Relaxed structures from a DFT study of these cases:
- Ge on Ga's site with added H near the interface of SiO2 on the polar faces of GaN
- Ge on Ga's site near the interface of SiO2 on the polar faces of GaN

They can include metastable forms and reference structures, such as a clean host or a free molecule. Learned potentials proposed many of the starting structures, and made any amorphous part.

A periodic cell (Ga78GeH7N75O73Si33, charge +1, net moment 1 μB), relaxed in r2SCAN:
267
Lattice="11.4786 0 0 -0.4415 11.4701 0 0.483 -0.349 25.1699" pbc="T T T"
N 2.281 8.853 0.426
N 8.445 7.205 0.5
N 4.574 11.117 0.593
N 9.362 4.185 0.697
N 6.232 4.884 0.741
N 3.205 5.738 0.707
N 0.099 6.483 0.708
N 5.396 8.014 0.675
N 1.865 0.462 0.843
N 0.99 3.471 0.844
N 10.689 9.565 0.821
N 7.702 10.356 0.835
N 10.294 1.193 0.904
N 7.177 1.928 0.894
N 4.091 2.727 0.965
Ga 1.861 7.065 1.248
Ga 10.235 7.737 1.24
Ga 4.053 9.35 1.196
Ga 3.697 0.885 1.332
Ga 7.997 5.436 1.254
Ga 7.183 8.55 1.307
Ga 1.008 10.092 1.308
Ga 6.738 0.114 1.37
Ga 8.956 2.434 1.429
Ga 2.742 4 1.424
Ga 11.103 4.742 1.35
Ga 4.979 6.205 1.356
Ga 0.543 1.706 1.493
Ga 5.861 3.188 1.518
Ga 9.434 10.892 1.482
N 1.874 7.044 3.241
N 10.229 7.773 3.237
N 4.067 9.316 3.208
N 6.728 0.118 3.337
N 3.655 0.888 3.323
N 11.122 4.721 3.314
N 8.036 5.493 3.252
N 4.963 6.251 3.305
N 7.17 8.535 3.27
N 0.998 10.068 3.276
N 0.559 1.675 3.418
N 8.926 2.435 3.388
N 5.845 3.187 3.437
N 2.743 3.974 3.363
N 9.394 10.843 3.412
Ga 3.19 5.766 3.928
Ga 0.096 6.519 3.889
Ga 8.486 7.256 3.918
Ga 5.39 8.047 3.888
Ga 2.324 8.812 3.911
Ga 10.719 9.538 3.932
Ga 4.519 11.078 3.94
Ga 1.89 0.375 3.954
Ga 10.264 1.168 4.013
Ga 7.166 1.895 4.003
Ga 4.058 2.674 3.991
Ga 0.975 3.472 3.985
Ga 9.351 4.237 3.953
Ga 6.294 4.992 3.964
Ga 7.611 10.316 3.954
N 1.873 0.372 5.916
N 7.144 1.9 5.948
N 0.972 3.455 5.922
N 9.343 4.235 5.912
N 6.279 4.99 5.925
N 3.202 5.75 5.885
N 0.102 6.513 5.871
N 8.481 7.265 5.895
N 5.402 8.038 5.876
N 2.328 8.818 5.887
N 10.723 9.548 5.893
N 7.606 10.318 5.924
N 4.519 11.077 5.918
N 10.258 1.154 5.967
N 4.051 2.678 5.951
Ga 0.568 1.664 6.549
Ga 8.91 2.441 6.53
Ga 5.829 3.202 6.546
Ga 2.725 3.979 6.544
Ga 11.121 4.721 6.519
Ga 4.956 6.258 6.52
Ga 1.88 7.027 6.49
Ga 10.249 7.782 6.518
Ga 7.166 8.538 6.518
Ga 4.09 9.301 6.524
Ga 9.39 10.81 6.531
Ga 6.719 0.117 6.573
Ga 3.629 0.877 6.556
Ga 8.029 5.497 6.582
Ga 0.991 10.072 6.56
N 1.907 7.031 8.421
N 6.714 0.113 8.542
N 3.629 0.862 8.515
N 0.576 1.657 8.509
N 8.886 2.437 8.462
N 5.811 3.218 8.502
N 2.702 3.996 8.494
N 11.112 4.701 8.468
N 4.973 6.304 8.522
N 10.23 7.788 8.483
N 7.124 8.529 8.519
N 4.147 9.26 8.543
N 1.003 10.071 8.542
N 9.399 10.785 8.492
N 8.001 5.496 8.559
Ga 10.238 1.159 9.004
Ga 0.135 6.505 8.989
Ga 7.132 1.928 9.137
Ga 4.022 2.701 9.069
Ga 9.347 4.199 9.127
Ge 5.419 8.025 9.125
Ga 1.875 0.387 9.207
Ga 0.949 3.445 9.176
Ga 6.246 4.948 9.245
Ga 3.169 5.757 9.175
Ga 8.505 7.259 9.196
Ga 2.319 8.772 9.158
Ga 10.727 9.529 9.192
Ga 7.638 10.345 9.166
Ga 4.508 11.094 9.212
H 6.42 7.039 10.769
N 10.201 1.17 10.882
N 0.205 6.496 10.853
N 3.96 2.762 10.957
N 5.722 7.757 10.996
N 7.098 1.928 11.084
N 9.333 4.184 11.068
N 3.179 5.75 11.101
N 2.325 8.788 11.051
N 7.703 10.371 11.111
N 1.883 0.41 11.246
N 0.872 3.415 11.204
N 8.51 7.252 11.182
N 4.463 11.127 11.171
N 6.192 4.919 11.275
N 10.743 9.471 11.264
Ga 11.082 4.824 11.602
Ga 6.728 0.14 11.724
Ga 3.697 1.056 11.726
Ga 0.399 1.567 11.702
Ga 8.892 2.392 11.666
Ga 10.345 7.562 11.677
Ga 9.508 10.914 11.677
Ga 5.701 3.082 11.751
Ga 2.674 3.979 11.8
Ga 8.011 5.409 11.798
Ga 1.859 7.017 11.77
Ga 1.044 10.041 11.837
Ga 7.329 8.655 11.911
Ga 4.827 6.178 12
Ga 3.788 9.508 12.132
O 10.628 6.041 13.052
O 11.006 0.337 13.17
O 4.899 2.063 13.233
H 2.714 3.942 13.326
H 1.672 6.993 13.29
O 8.987 2.003 13.433
O 6.711 -0.095 13.481
O 1.979 9.892 13.451
O 8.188 5.313 13.582
O 7.397 8.957 13.691
O 4.803 6.454 13.788
Si 9.875 0.943 14.255
Si 9.615 5.588 14.26
Si 7.12 10.392 14.421
O 8.575 11.113 14.73
Si 5.006 2.447 14.838
O 6.092 3.673 14.888
O 10.167 4.26 14.967
O 3.166 8.091 15.042
Si 2.508 9.556 14.972
O 3.649 10.685 15.105
Si 3.964 6.688 15.162
O 2.868 5.486 15.319
O 9.647 6.851 15.273
O 3.547 2.912 15.351
O 10.635 1.694 15.462
O 1.02 3.526 15.68
O 5.524 1.253 15.79
O 6.198 10.285 15.754
Si 10.935 3.222 15.939
Si 2.534 4.028 15.945
O 7.425 5.836 16.054
O 1.402 9.679 16.122
Si 4.859 11.139 16.077
Si 6.825 4.313 16.193
O 4.852 6.776 16.546
Si 8.558 6.959 16.457
O 7.949 3.283 16.721
O 8.202 8.532 16.666
O 10.472 9.936 16.892
O 5.675 4.439 17.334
O 10.4 3.368 17.475
O 2.671 4.124 17.527
Si 0.496 9.651 17.456
Si 9.002 9.665 17.527
O 4.373 10.849 17.58
O 8.079 10.979 17.738
Si 5.324 5.935 17.878
O 9.173 6.492 17.877
Si 8.875 3.213 18.063
O 0.583 8.216 18.232
O 0.987 10.828 18.476
O 6.655 6.444 18.696
O 8.663 1.834 18.858
Si 2.78 4.897 18.924
O 4.105 5.839 18.927
O 9.361 9.18 19.035
Si 4.949 -0.125 19.116
Si 8.056 0.353 19.063
O 8.408 4.38 19.094
Si 8.189 5.988 19.072
O 1.495 5.851 19.16
O 6.472 0.377 19.277
O 4.02 1.188 19.326
Si 1.025 7.351 19.546
Si 1.243 -0.11 20.012
O 2.92 3.7 19.98
O 4.098 10.069 20.053
O 1.646 1.442 20.241
O 2.294 8.1 20.205
Si 3.127 2.137 20.304
Si 9.474 10.105 20.372
O 8.207 11.099 20.392
O 10.749 11.089 20.418
O 8.642 6.64 20.468
O 11.266 7.178 20.604
Si 2.904 9.408 20.94
O 1.736 10.523 21.027
Si 9.82 7.382 21.298
O 9.543 8.967 21.502
O 3.923 2.216 21.706
O 5.337 0.053 22.323
O 3.238 8.941 22.468
Si 4.815 1.483 22.815
O 9.695 6.759 22.822
O 5.728 8.957 23.393
O 4.915 4.471 23.496
O 11.06 4.57 23.539
O 2.317 5.039 23.55
O 1.111 7.64 23.492
O 6.033 2.236 23.589
O 9.751 2.221 23.617
O 8.358 4.425 23.628
O 6.974 6.561 23.636
O 1.106 1.193 23.727
O 7.777 -0.25 23.797
O 4.269 6.909 23.789
O 8.318 8.629 23.817
Si 2.271 8.701 23.766
Ga 5.59 10.698 23.759
O 9.903 10.65 23.823
Ga 0.749 5.892 23.911
Si 8.533 7.042 23.92
O 1.61 10.195 23.864
O 3.689 1.015 23.96
Si 9.78 3.761 24.039
Ga 6.597 4.006 23.956
Ga 10.84 0.893 24.094
Si 3.767 5.381 24.075
Si 5.732 7.554 24.068
Si 2.291 0.273 24.25
Si 8.435 10.164 24.23
H 7.629 1.551 25.037
H 1.482 3.066 24.989
H 11.117 9.339 24.973
H 4.662 2.407 25.12

A periodic cell (Ga78GeH7N75O73Si33, charge +1, net moment 1 μB), relaxed in r2SCAN:
267
Lattice="11.4786 0 0 -0.4415 11.4701 0 0.483 -0.349 25.1699" pbc="T T T"
N 2.304 8.857 0.428
N 8.465 7.209 0.5
N 4.596 11.126 0.591
N 9.386 4.189 0.694
N 6.252 4.889 0.74
N 3.224 5.744 0.713
N 0.121 6.489 0.71
N 5.414 8.021 0.679
N 1.89 0.47 0.841
N 1.013 3.478 0.845
N 10.712 9.57 0.821
N 7.725 10.367 0.836
N 10.318 1.197 0.899
N 7.2 1.933 0.886
N 4.108 2.733 0.958
Ga 8.02 5.44 1.245
Ga 10.257 7.742 1.241
Ga 4.072 9.361 1.192
Ga 3.719 0.892 1.333
Ga 11.126 4.748 1.349
Ga 1.882 7.073 1.25
Ga 7.207 8.559 1.297
Ga 1.032 10.099 1.304
Ga 6.759 0.122 1.367
Ga 8.98 2.438 1.422
Ga 2.764 4.007 1.427
Ga 5.001 6.211 1.354
Ga 0.567 1.712 1.489
Ga 5.88 3.19 1.505
Ga 9.459 10.899 1.479
N 8.069 5.502 3.242
N 1.901 7.051 3.248
N 10.257 7.78 3.241
N 4.087 9.33 3.203
N 6.752 0.126 3.335
N 3.678 0.898 3.324
N 11.151 4.729 3.316
N 4.991 6.263 3.309
N 7.203 8.547 3.257
N 1.027 10.073 3.275
N 0.586 1.683 3.415
N 8.951 2.443 3.381
N 5.865 3.19 3.425
N 2.767 3.984 3.368
N 9.424 10.851 3.409
Ga 9.38 4.243 3.948
Ga 6.331 4.991 3.936
Ga 3.216 5.775 3.929
Ga 0.123 6.526 3.894
Ga 8.511 7.267 3.914
Ga 5.422 8.074 3.861
Ga 2.35 8.819 3.918
Ga 10.748 9.547 3.933
Ga 7.641 10.327 3.948
Ga 4.543 11.089 3.941
Ga 1.914 0.379 3.954
Ga 10.29 1.176 4.009
Ga 7.191 1.904 3.995
Ga 4.082 2.683 3.99
Ga 1 3.477 3.987
N 5.445 8.082 5.84
N 1.897 0.372 5.915
N 7.168 1.919 5.939
N 1.001 3.46 5.928
N 9.375 4.244 5.907
N 6.329 4.989 5.895
N 3.253 5.764 5.906
N 0.135 6.518 5.884
N 8.506 7.28 5.894
N 2.359 8.815 5.901
N 10.757 9.557 5.894
N 7.641 10.335 5.915
N 4.544 11.09 5.918
N 10.285 1.166 5.961
N 4.071 2.693 5.955
Ga 5.044 6.295 6.405
Ga 8.936 2.45 6.526
Ga 5.851 3.214 6.54
Ga 2.75 3.991 6.546
Ga 11.148 4.724 6.523
Ga 1.913 7.027 6.502
Ga 10.274 7.796 6.516
Ga 7.199 8.564 6.523
Ga 4.121 9.312 6.536
Ga 9.424 10.822 6.529
Ga 6.752 0.133 6.559
Ga 3.649 0.887 6.555
Ga 0.594 1.661 6.551
Ga 8.066 5.507 6.575
Ga 1.024 10.073 6.577
N 5.17 6.431 8.439
N 6.753 0.139 8.517
N 3.639 0.875 8.508
N 0.588 1.62 8.512
N 8.905 2.447 8.457
N 5.81 3.245 8.496
N 2.665 3.95 8.506
N 11.124 4.702 8.476
N 8.01 5.513 8.548
H 4.153 6.465 8.483
N 1.925 7.018 8.453
N 10.235 7.807 8.478
N 7.177 8.58 8.53
N 4.176 9.265 8.54
N 9.44 10.794 8.483
N 1.042 10.056 8.558
Ga 10.247 1.156 9.015
Ga 0.085 6.525 9
Ga 7.146 1.95 9.131
Ga 4.036 2.696 9.088
Ga 9.349 4.209 9.129
Ga 1.905 0.369 9.245
Ga 0.894 3.379 9.203
Ga 8.508 7.275 9.207
Ge 5.512 8.137 9.236
Ga 2.356 8.776 9.218
Ga 10.757 9.541 9.22
Ga 7.687 10.385 9.17
Ga 4.543 11.123 9.176
Ga 6.273 4.956 9.26
Ga 2.74 5.589 9.412
N 10.216 1.171 10.889
N 0.231 6.503 10.864
N 3.964 2.753 10.967
N 7.113 1.964 11.073
N 9.338 4.201 11.063
N 5.497 8.04 11.107
N 2.386 8.779 11.118
N 7.732 10.37 11.104
N 4.532 11.137 11.106
N 0.872 3.405 11.221
N 6.195 4.953 11.242
N 3.174 5.727 11.2
N 8.508 7.265 11.168
N 1.92 0.395 11.287
N 10.785 9.477 11.254
Ga 11.084 4.831 11.614
Ga 6.773 0.158 11.695
Ga 3.754 1.016 11.748
Ga 0.411 1.536 11.741
Ga 8.908 2.405 11.67
Ga 5.704 3.105 11.75
Ga 10.348 7.586 11.687
Ga 9.529 10.898 11.69
Ga 8.007 5.447 11.771
Ga 2.682 3.921 11.877
Ga 4.915 6.279 11.94
Ga 1.863 7.045 11.868
Ga 7.273 8.624 11.868
Ga 4.118 9.351 11.903
Ga 1.109 10.018 11.932
O 10.604 6.051 13.042
O 10.973 0.344 13.181
O 4.879 2.058 13.217
O 6.701 -0.08 13.449
O 8.955 2.005 13.433
H 2.652 3.836 13.39
H 1.608 6.918 13.36
O 8.164 5.312 13.556
O 7.382 8.959 13.65
O 4.794 6.433 13.748
O 1.434 9.77 13.688
Si 9.585 5.587 14.247
Si 9.832 0.938 14.262
Si 7.078 10.381 14.392
O 8.527 11.11 14.735
Si 4.968 2.429 14.829
O 6.059 3.651 14.873
O 10.141 4.256 14.945
O 3.132 8.078 14.948
Si 2.38 9.511 14.959
O 3.536 10.665 14.978
Si 3.939 6.691 15.111
O 2.853 5.474 15.281
O 9.619 6.844 15.263
O 3.516 2.904 15.353
O 10.593 1.692 15.468
O 5.453 1.204 15.748
O 0.987 3.524 15.666
O 6.102 10.244 15.689
Si 10.901 3.222 15.931
Si 2.502 4.031 15.929
O 7.389 5.84 16.029
Si 4.743 11.086 15.983
Si 6.786 4.317 16.169
O 1.532 9.603 16.318
Si 8.526 6.957 16.442
O 4.812 6.785 16.511
O 7.911 3.29 16.698
O 8.188 8.534 16.654
O 10.494 9.893 16.859
O 5.632 4.448 17.304
O 10.358 3.375 17.464
O 2.62 4.145 17.51
Si 0.487 9.614 17.519
Si 9.017 9.665 17.493
O 4.257 10.808 17.497
O 8.094 10.982 17.68
Si 5.281 5.947 17.846
O 9.133 6.484 17.863
Si 8.829 3.212 18.044
O 0.518 8.182 18.3
O 0.901 10.811 18.549
O 6.614 6.447 18.671
O 8.597 1.829 18.825
Si 2.754 4.889 18.919
O 4.069 5.847 18.902
Si 4.886 -0.161 19.026
Si 8.012 0.333 18.995
O 9.377 9.211 19.015
O 8.358 4.375 19.08
Si 8.145 5.984 19.054
O 6.422 0.312 19.157
O 1.465 5.821 19.21
O 3.982 1.167 19.274
Si 0.994 7.321 19.591
O 2.921 3.675 19.953
O 4.04 10.062 20.008
Si 1.195 -0.118 20.077
O 2.267 8.074 20.24
O 1.639 1.426 20.288
Si 3.125 2.114 20.283
O 8.151 11.095 20.341
Si 9.432 10.117 20.367
O 8.604 6.632 20.453
O 10.699 11.109 20.511
O 11.237 7.155 20.65
Si 2.879 9.399 20.938
O 1.7 10.499 21.069
Si 9.774 7.377 21.29
O 9.47 8.96 21.482
O 3.959 2.201 21.666
O 5.359 0.045 22.312
O 3.255 8.945 22.465
Si 4.837 1.479 22.791
O 9.673 6.755 22.814
O 5.739 8.961 23.398
O 4.926 4.469 23.503
O 11.072 4.584 23.534
O 1.128 7.647 23.498
O 6.053 2.236 23.569
O 9.775 2.224 23.615
O 8.373 4.421 23.632
O 2.331 5.038 23.559
O 6.979 6.559 23.645
O 1.128 1.197 23.726
O 7.797 -0.245 23.794
O 4.28 6.911 23.793
O 8.322 8.632 23.833
Si 2.292 8.705 23.763
O 9.924 10.648 23.822
Ga 5.61 10.703 23.753
O 3.71 1.024 23.942
Ga 6.612 4.002 23.948
Ga 0.766 5.899 23.907
Si 8.536 7.045 23.925
O 1.632 10.198 23.875
Si 9.799 3.765 24.035
Ga 10.863 0.892 24.085
Si 3.781 5.383 24.079
Si 5.742 7.558 24.072
Si 2.316 0.279 24.245
Si 8.454 10.17 24.23
H 7.655 1.552 25.029
H 1.506 3.075 24.99
H 11.142 9.341 24.974
H 4.668 2.409 25.111

A periodic cell (Ga78GeH7N75O73Si33, charge +1, net moment 1 μB), relaxed in r2SCAN:
267
Lattice="11.4786 0 0 -0.4415 11.4701 0 0.483 -0.349 25.1699" pbc="T T T"
N 2.292 8.844 0.424
N 8.451 7.192 0.502
N 4.586 11.11 0.592
N 9.374 4.173 0.691
N 6.24 4.87 0.733
N 3.21 5.726 0.7
N 0.11 6.473 0.7
N 5.401 8.004 0.675
N 1.88 0.456 0.841
N 1 3.461 0.839
N 10.7 9.558 0.818
N 7.713 10.348 0.843
N 10.306 1.181 0.902
N 7.189 1.918 0.895
N 4.102 2.715 0.959
Ga 8.005 5.42 1.244
Ga 1.871 7.057 1.242
Ga 10.248 7.728 1.23
Ga 4.06 9.345 1.189
Ga 3.71 0.875 1.333
Ga 11.114 4.734 1.343
Ga 4.986 6.189 1.343
Ga 7.19 8.54 1.303
Ga 1.02 10.084 1.302
Ga 6.748 0.105 1.371
Ga 8.97 2.423 1.425
Ga 2.753 3.989 1.418
Ga 0.555 1.696 1.489
Ga 5.871 3.178 1.514
Ga 9.447 10.883 1.484
N 8.049 5.477 3.241
N 1.888 7.039 3.236
N 10.248 7.77 3.229
N 4.075 9.315 3.2
N 6.744 0.11 3.344
N 3.672 0.88 3.324
N 11.137 4.716 3.309
N 4.971 6.235 3.29
N 7.18 8.523 3.27
N 1.01 10.063 3.272
N 0.575 1.668 3.416
N 8.943 2.426 3.386
N 5.859 3.179 3.435
N 2.756 3.966 3.357
N 9.408 10.837 3.417
Ga 9.368 4.228 3.947
Ga 3.2 5.759 3.924
Ga 0.112 6.515 3.885
Ga 8.509 7.238 3.891
Ga 5.386 8.033 3.858
Ga 2.335 8.808 3.91
Ga 10.735 9.532 3.933
Ga 7.628 10.306 3.948
Ga 4.535 11.07 3.944
Ga 1.906 0.367 3.953
Ga 10.282 1.163 4.014
Ga 7.184 1.89 4
Ga 4.072 2.667 3.987
Ga 0.989 3.467 3.98
Ga 6.305 4.987 3.957
N 5.386 8.02 5.835
N 1.896 0.368 5.915
N 7.17 1.899 5.949
N 4.069 2.676 5.946
N 0.987 3.454 5.917
N 9.365 4.229 5.908
N 6.293 4.993 5.92
N 3.21 5.748 5.882
N 0.117 6.516 5.869
N 8.514 7.24 5.865
N 2.342 8.82 5.885
N 10.741 9.551 5.899
N 7.626 10.285 5.938
N 4.55 11.072 5.928
N 10.281 1.15 5.971
Ga 7.159 8.472 6.403
Ga 0.6 1.664 6.547
Ga 8.937 2.441 6.531
Ga 5.845 3.204 6.535
Ga 2.74 3.977 6.54
Ga 11.142 4.725 6.519
Ga 4.959 6.253 6.523
Ga 1.894 7.031 6.493
Ga 10.265 7.785 6.519
Ga 4.105 9.293 6.533
Ga 9.41 10.808 6.532
Ga 6.757 0.111 6.559
Ga 3.652 0.875 6.556
Ga 8.049 5.485 6.575
Ga 1.012 10.073 6.573
N 1.92 7.047 8.423
N 7.043 8.335 8.425
N 6.778 0.146 8.54
N 3.67 0.865 8.511
N 0.652 1.681 8.512
N 8.924 2.452 8.469
N 5.825 3.249 8.489
N 2.723 3.999 8.485
N 11.137 4.718 8.468
N 8.02 5.507 8.549
N 4.958 6.286 8.531
N 10.238 7.817 8.482
N 4.173 9.261 8.535
H 7.046 9.348 8.508
N 9.486 10.845 8.498
N 1.029 10.084 8.553
Ga 10.344 1.243 9.022
Ga 0.148 6.528 8.997
Ga 7.143 2.015 9.142
Ga 4.042 2.708 9.069
Ga 9.375 4.226 9.133
Ga 1.927 0.386 9.243
Ga 0.984 3.474 9.19
Ga 3.163 5.751 9.182
Ga 8.537 7.251 9.212
Ge 5.35 7.967 9.231
Ga 2.334 8.785 9.187
Ga 10.769 9.54 9.242
Ga 4.554 11.1 9.203
Ga 6.26 4.981 9.253
Ga 7.85 10.848 9.391
N 10.236 1.183 10.9
N 3.98 2.762 10.948
N 0.216 6.53 10.859
N 7.125 1.979 11.084
N 9.353 4.217 11.069
N 3.215 5.766 11.094
N 5.487 8.036 11.1
N 2.391 8.8 11.089
N 4.54 11.147 11.127
N 0.895 3.44 11.21
N 6.208 4.962 11.249
N 8.507 7.289 11.164
N 7.758 10.432 11.198
N 1.928 0.409 11.288
N 10.794 9.492 11.272
Ga 11.104 4.857 11.61
Ga 3.753 1.043 11.747
Ga 0.447 1.585 11.725
Ga 8.925 2.428 11.682
Ga 5.703 3.13 11.748
Ga 10.355 7.599 11.697
Ga 6.739 0.209 11.771
Ga 2.714 4.002 11.802
Ga 8.009 5.458 11.773
Ga 1.894 7.025 11.787
Ga 9.594 10.922 11.777
Ga 7.251 8.627 11.851
Ga 4.112 9.347 11.895
Ga 1.132 10.021 11.928
Ga 4.897 6.271 11.95
O 10.612 6.07 13.05
O 10.993 0.375 13.215
O 4.885 2.059 13.21
H 2.737 3.941 13.323
H 1.67 6.912 13.292
O 8.945 1.997 13.439
O 6.683 -0.048 13.511
O 8.171 5.33 13.557
O 7.349 8.975 13.633
O 1.438 9.777 13.686
O 4.799 6.428 13.761
Si 9.592 5.6 14.25
Si 9.829 0.948 14.283
Si 7.071 10.384 14.412
O 8.534 11.1 14.73
Si 4.962 2.431 14.825
O 6.058 3.65 14.873
O 10.137 4.263 14.945
O 3.129 8.078 14.949
Si 2.381 9.511 14.959
O 3.539 10.661 14.981
Si 3.934 6.69 15.115
O 3.504 2.909 15.331
O 2.844 5.479 15.294
O 9.621 6.85 15.274
O 10.569 1.703 15.497
O 0.979 3.525 15.667
O 6.105 10.245 15.714
O 5.437 1.209 15.755
Si 10.893 3.236 15.942
Si 2.496 4.031 15.926
O 7.387 5.84 16.031
Si 4.739 11.088 15.991
Si 6.782 4.317 16.17
O 1.528 9.604 16.316
Si 8.522 6.956 16.449
O 4.806 6.788 16.516
O 7.907 3.291 16.701
O 8.184 8.534 16.658
O 10.492 9.889 16.861
O 5.626 4.449 17.303
O 10.351 3.396 17.475
O 2.618 4.13 17.51
Si 0.485 9.609 17.519
Si 9.016 9.662 17.498
O 4.248 10.808 17.503
O 8.098 10.983 17.684
Si 5.273 5.947 17.847
O 9.124 6.483 17.872
Si 8.821 3.216 18.05
O 0.515 8.175 18.297
O 0.897 10.804 18.552
O 6.604 6.449 18.674
O 8.594 1.829 18.827
Si 2.748 4.881 18.917
O 4.06 5.84 18.903
Si 4.883 -0.166 19.033
Si 8.012 0.333 18.999
O 9.374 9.208 19.019
O 8.343 4.374 19.088
Si 8.133 5.984 19.061
O 6.422 0.305 19.158
O 1.458 5.814 19.206
O 3.981 1.161 19.284
Si 0.987 7.314 19.59
O 2.916 3.67 19.955
O 4.039 10.053 20.01
Si 1.192 -0.123 20.079
O 2.258 8.069 20.239
O 1.633 1.422 20.287
Si 3.119 2.109 20.287
O 8.151 11.094 20.345
Si 9.43 10.113 20.372
O 8.593 6.631 20.459
O 10.698 11.102 20.517
O 11.229 7.148 20.647
Si 2.875 9.392 20.938
O 1.701 10.497 21.07
Si 9.768 7.372 21.294
O 9.466 8.955 21.487
O 3.947 2.194 21.673
O 5.35 0.033 22.312
O 3.247 8.936 22.465
Si 4.826 1.466 22.794
O 9.668 6.747 22.817
O 5.731 8.947 23.396
O 4.919 4.457 23.491
O 11.061 4.566 23.531
O 2.321 5.024 23.542
O 1.119 7.632 23.493
O 6.041 2.22 23.576
O 9.762 2.207 23.615
O 8.363 4.407 23.627
O 6.97 6.545 23.642
O 1.115 1.183 23.727
O 7.786 -0.259 23.802
O 4.27 6.897 23.787
O 8.31 8.617 23.837
Si 2.281 8.692 23.761
O 9.912 10.632 23.827
Ga 5.599 10.69 23.753
O 3.698 1.007 23.943
Ga 6.601 3.987 23.945
Ga 0.756 5.883 23.899
Si 8.526 7.03 23.926
O 1.618 10.183 23.873
Si 9.787 3.748 24.032
Ga 10.85 0.877 24.088
Si 3.771 5.368 24.067
Si 5.731 7.544 24.068
Si 2.304 0.264 24.245
Si 8.442 10.153 24.236
H 7.642 1.538 25.037
H 1.491 3.055 24.985
H 11.127 9.337 24.972
H 4.673 2.39 25.113
